Computed values

With DFT-PBEsol, we obtain for Ga3AlIn2N6 [No. 157] an elastic constant C13 of 95.63 GPa, an elastic constant C33 of 320.8 GPa, an elastic constant C44 of 73.69 GPa, a ν_H of 0.285, a Vickers hardness (empirical model) of 12.90 GPa and an aggregate compressional wave velocity V_P of 6.816 km s⁻¹.

With DFT-PBEsol, we obtain for ordered Mg0.5Zn0.5Se [No. 160] an elastic constant C13 of 35.93 GPa, an elastic constant C33 of 97.31 GPa and an elastic constant C44 of 15.92 GPa.

Calculations on Ti2NCl [No. 164] with DFT-PBEsol yield an elastic constant C13 of 76.92 GPa, an elastic constant C33 of 295.2 GPa, an elastic constant C44 of 38.44 GPa, a ν_H of 0.276, an aggregate compressional wave velocity V_P of 6.978 km s⁻¹ and a transverse acoustic velocity v_T in polycrystalline form of 3.880 km s⁻¹.

Calculations on ordered W0.5Mo0.5SeTe [No. 187] with rev-vdW-DF2 yield an elastic constant C13 of 11.96 GPa, an elastic constant C33 of 49.14 GPa, an elastic constant C44 of 18.60 GPa and a ν_H of 0.199.

Calculations on ordered Cd0.4Zn0.6S0.8Se0.2 [No. 160] with DFT-PBE yield an elastic constant C13 of 37.83 GPa, an elastic constant C33 of 111.8 GPa and an elastic constant C44 of 19.53 GPa.

Calculations on CsRb3Au4 [P4/mmm] with AM05 yield an elastic constant C13 of 7.05 GPa, an elastic constant C33 of 20.73 GPa, an elastic constant C44 of 7.65 GPa and a ν_H of 0.238.

With DFT-PBEsol, we obtain for LaSi2TaO8 [I-4m2] an elastic constant C13 of 123.4 GPa, an elastic constant C33 of 446.5 GPa and an elastic constant C44 of 60.96 GPa.

Calculations on MgInAlO4 [No. 160] with DFT-PBEsol yield an elastic constant C13 of 115.3 GPa, an elastic constant C33 of 268.0 GPa, an elastic constant C44 of 69.85 GPa, a ν_H of 0.322, an aggregate compressional wave velocity V_P of 7.262 km s⁻¹ and a transverse acoustic velocity v_T in polycrystalline form of 3.717 km s⁻¹.

With DFT (LDA), we obtain for ordered Ga0.5Al0.5As0.5Sb0.5 [No. 156] an elastic constant C13 of 30.86 GPa, an elastic constant C33 of 136.9 GPa, an elastic constant C44 of 28.17 GPa, a ν_H of 0.268, a Vickers hardness (empirical model) of 5.423 GPa and an aggregate compressional wave velocity V_P of 4.821 km s⁻¹.

Calculations on ScAlSb2 [R3m] with DFT-PBE yield an elastic constant C13 of 31.99 GPa, an elastic constant C33 of 83.03 GPa, an elastic constant C44 of 3.26 GPa and a ν_H of 0.401.

With DFT-PBEsol, we obtain for MgMnMo2N4 [No. 164] an elastic constant C13 of 121.7 GPa, an elastic constant C33 of 600.8 GPa, an elastic constant C44 of 155.8 GPa, a maximum local spin moment of 1.729 Bohr magnetons and a ν_H of 0.228.

Calculations on SnSiC2 [I-42d] with DFT-PBE yield an elastic constant C13 of 110.2 GPa, an elastic constant C33 of 272.6 GPa, an elastic constant C44 of 166.8 GPa, a ν_H of 0.195, a Vickers hardness (empirical model) of 19.10 GPa and an aggregate compressional wave velocity V_P of 7.853 km s⁻¹.

With DFT-PBEsol, we obtain for Al5GaN6 [No. 157] an elastic constant C13 of 103.3 GPa, an elastic constant C33 of 365.9 GPa, an elastic constant C44 of 105.9 GPa, a ν_H of 0.255, a Vickers hardness (empirical model) of 17.63 GPa and an aggregate compressional wave velocity V_P of 9.707 km s⁻¹.

With DFT-PBE, we obtain for In2AlPAs2 [No. 156] an elastic constant C13 of 31.01 GPa, an elastic constant C33 of 115.5 GPa, an elastic constant C44 of 28.12 GPa, a ν_H of 0.270, a Vickers hardness (empirical model) of 4.810 GPa and an aggregate compressional wave velocity V_P of 4.689 km s⁻¹.

With PBE+D3(BJ), we obtain for ordered In0.5Ga0.5S0.25Se0.75 [No. 156] an elastic constant C13 of 11.37 GPa, an elastic constant C33 of 38.13 GPa and an elastic constant C44 of 8.56 GPa.

Calculations on InGaS3 [R3c] with DFT-PBEsol yield an elastic constant C13 of 53.86 GPa, an elastic constant C33 of 128.1 GPa, an elastic constant C44 of 19.55 GPa, a ν_H of 0.358, an aggregate compressional wave velocity V_P of 5.124 km s⁻¹ and a transverse acoustic velocity v_T in polycrystalline form of 2.407 km s⁻¹.

Calculations on ordered Sc0.5In0.5N [No. 123] with DFT (LDA) yield an elastic constant C13 of 135.2 GPa, an elastic constant C33 of 336.9 GPa, an elastic constant C44 of 132.8 GPa, a ν_H of 0.246, an aggregate compressional wave velocity V_P of 7.527 km s⁻¹ and a transverse acoustic velocity v_T in polycrystalline form of 4.367 km s⁻¹.

With DFT-PBEsol, we obtain for Co2Cu [No. 164] an elastic constant C13 of 107.0 GPa, an elastic constant C33 of 379.3 GPa, an elastic constant C44 of 74.48 GPa, a maximum local spin moment of 1.578 Bohr magnetons, a ν_H of 0.303 and an aggregate compressional wave velocity V_P of 5.960 km s⁻¹.

Calculations on ordered Mg0.2Cd0.2Zn0.6S [No. 160] with DFT-PBEsol yield an elastic constant C13 of 45.69 GPa, an elastic constant C33 of 128.2 GPa and an elastic constant C44 of 20.72 GPa.

Calculations on ordered Ga0.8Al0.2P [No. 119] with DFT-PBEsol yield an elastic constant C13 of 61.54 GPa, an elastic constant C33 of 133.7 GPa, an elastic constant C44 of 65.51 GPa, a ν_H of 0.249, a Vickers hardness (empirical model) of 7.771 GPa and an aggregate compressional wave velocity V_P of 6.371 km s⁻¹.

With DFT-PBE, we obtain for ordered Cd0.8Hg0.2S [No. 160] an elastic constant C13 of 36.23 GPa, an elastic constant C33 of 86.74 GPa and an elastic constant C44 of 14.62 GPa.

With DFT-PBE, we obtain for ordered CuGa0.5Al0.5O2 [No. 187] an elastic constant C13 of 88.75 GPa, an elastic constant C33 of 484.8 GPa and an elastic constant C44 of 33.51 GPa.

With DFT-PBEsol, we obtain for ZnSiN2 [No. 156] an elastic constant C13 of 90.87 GPa, an elastic constant C33 of 401.6 GPa, an elastic constant C44 of 73.02 GPa, a ν_H of 0.281, an aggregate compressional wave velocity V_P of 8.006 km s⁻¹ and a transverse acoustic velocity v_T in polycrystalline form of 4.421 km s⁻¹.

With rVV10, we obtain for Ge3BrI5 [No. 156] an elastic constant C13 of 11.70 GPa, an elastic constant C33 of 28.73 GPa, an elastic constant C44 of 6.80 GPa and a ν_H of 0.294.

Calculations on In3Al2P5 [I-4m2] with DFT-PBEsol yield an elastic constant C13 of 58.95 GPa, an elastic constant C33 of 105.2 GPa, an elastic constant C44 of 47.98 GPa, a ν_H of 0.290, a Vickers hardness (empirical model) of 5.537 GPa and an aggregate compressional wave velocity V_P of 5.600 km s⁻¹.

With DFT-PBEsol, we obtain for MgCdZn2O4 [P3m1] an elastic constant C13 of 100.8 GPa, an elastic constant C33 of 192.9 GPa and an elastic constant C44 of 24.17 GPa.

With DFT-PBEsol, we obtain for NbVN2 [P3m1] an elastic constant C13 of 209.4 GPa, an elastic constant C33 of 497.6 GPa and an elastic constant C44 of 31.96 GPa.

With DFT (LDA), we obtain for YAgSe2 [No. 156] an elastic constant C13 of 52.78 GPa, an elastic constant C33 of 98.32 GPa and an elastic constant C44 of 9.09 GPa.

With DFT-PBEsol, we obtain for ordered Ta0.5Nb0.5C [No. 187] an elastic constant C13 of 142.5 GPa, an elastic constant C33 of 759.2 GPa and an elastic constant C44 of 66.42 GPa.

With DFT-PBE, we obtain for InAlS3 [No. 148] an elastic constant C13 of 46.74 GPa, an elastic constant C33 of 134.8 GPa, an elastic constant C44 of 24.46 GPa, a ν_H of 0.323, an aggregate compressional wave velocity V_P of 5.637 km s⁻¹ and a transverse acoustic velocity v_T in polycrystalline form of 2.885 km s⁻¹.

Calculations on Zn3SeTe2 [No. 156] with DFT-PBEsol yield an elastic constant C13 of 31.95 GPa, an elastic constant C33 of 99.53 GPa, an elastic constant C44 of 21.84 GPa, a ν_H of 0.300, an aggregate compressional wave velocity V_P of 3.939 km s⁻¹ and a transverse acoustic velocity v_T in polycrystalline form of 2.106 km s⁻¹.

With DFT-PBE, we obtain for ordered In0.2Al0.8Sb [No. 160] an elastic constant C13 of 24.12 GPa, an elastic constant C33 of 92.52 GPa, an elastic constant C44 of 23.37 GPa, a ν_H of 0.259, a Vickers hardness (empirical model) of 4.069 GPa and an aggregate compressional wave velocity V_P of 4.338 km s⁻¹.